{"compound": "Ni2B", "space_group": "I4/mcm", "system": "(211) facet", "method": "DFT-r2SCAN", "hydrogen adsorption energy calculated with the r²SCAN functional [eV]": -0.66, "E_ads of CH3 (r2SCAN) [eV]": 0.29, "r2SCAN adsorption energy of H relative to that of CH3 [eV]": -0.95}
{"compound": "ZnGeO3", "space_group": "C2/c", "method": "DFT-r2SCAN", "magnetization M [μB/atom]": 0.00}
{"compound": "NiHf(BO3)2", "space_group": "C2/c", "method": "r²SCAN+U", "average volume per atom [Å³/atom]": 8.9}
{"compound": "Ni6IrZn3Ga2", "space_group": "P1", "method": "DFT-r2SCAN", "bulk modulus B_0 [GPa]": 191}
{"compound": "TiTa3S6", "space_group": "P6322", "method": "DFT-r2SCAN", "formation enthalpy [eV/atom]": -1.41}
{"compound": "Cs2Cd6S7", "space_group": "P42nm", "method": "r²SCAN+rVV10", "formation enthalpy [eV/atom]": -0.94}
{"compound": "HfTi2AlN", "space_group": "Cmcm", "system": "(130) surface", "method": "DFT-r2SCAN", "WF [eV]": 3.86}
{"compound": "CuAu", "space_group": "Pmma", "system": "(001) facet", "method": "DFT-r2SCAN", "surface energy σ [J m⁻²]": 1.06}
{"compound": "Na3PbNb4O12", "space_group": "Im-3", "method": "DFT-r2SCAN", "density [g cm⁻³]": 5.72, "energy above the lowest-energy combination of other phases [meV atom⁻¹]": 26, "cohesive energy E_c [eV/atom]": 5.91, "N(E_F) [per eV per atom]": 0.16}
{"compound": "W6OBr3Cl7", "space_group": "R32", "system": "(0001) surface", "method": "r²SCAN+rVV10", "remark": "perhaps lowered by a distortion", "surface energy σ [J m⁻²]": 1.56}
{"compound": "FeOF", "space_group": "Pbam", "method": "r²SCAN+U", "density [g cm⁻³]": 4.60, "energy above the lowest-energy combination of other phases [meV atom⁻¹]": 1, "expt.": "FeOF (rutile, P42/mnm): density = 4.53 g/cm³ (directly observed density)"}
{"compound": "VO(AsO4)", "space_group": "Pnma", "system": "(001) facet", "method": "r²SCAN+rVV10", "surface energy σ [J m⁻²]": 0.73}
{"compound": "Hg6Ga2Se9", "space_group": "P-4n2", "system": "(211) facet", "method": "DFT-r2SCAN", "surface energy σ [J m⁻²]": 0.31}
{"compound": "Ce3Pd2O8", "space_group": "I4/mmm", "system": "(103) facet", "method": "DFT-r2SCAN", "H2O adsorption energy (ΔE_ads) at a cationic metal or metalloid center [eV]": -0.75, "NH3 adsorption energy (ΔE_ads) at a cationic metal or metalloid center [eV]": -0.85, "relative energy of adsorption ΔE_ad(H2O) − ΔE_ad(NH3) at a surface metal or metalloid ion [eV]": 0.11}
{"compound": "HoPd2Ge", "space_group": "Pnma", "system": "(210) facet", "method": "DFT-r2SCAN", "WF [eV]": 3.91}
{"compound": "Li3Mg2NbO6", "space_group": "Fddd", "method": "DFT-r2SCAN", "formation enthalpy [eV/atom]": -2.76}